formula & symmetry & method & wavelength of the dip in R(λ) [nm] & reflectance at the local minimum of the reflection spectrum [%] \\
\hline
Hf₃RhIr₂ & P4/mmm & r2SCAN & 490 & 31 \\
FrInPb & P4/nmm & r2SCAN & 400 & 45 \\
MgTi4SnC2 & P-6m2 & r2SCAN & 460 & 39 \\
Heusler ScPd₂Ga & - & r2SCAN & 520 & 26 \\
Pd3Te & Fm-3m & r2SCAN & 430 & 40 \\
Dy3AlC & Pm-3m & r2SCAN & 740 & 41 \\
La₂SbSe₅ & Pbam & r2SCAN+rVV10 & 440 & 35 \\
Sc₃Ru & Cmcm & r2SCAN & 480 & 48 \\
CaPt3As & I4mm & r2SCAN & 520 & 46 \\
NdCoSi & P4/nmm & r2SCAN & 450 & 37 \\
SrPt₂ZnIn & I-4m2 & r2SCAN & 550 & 47 \\
Sc₅Pd₄Pt & P4/mmm & r2SCAN & 440 & 18 \\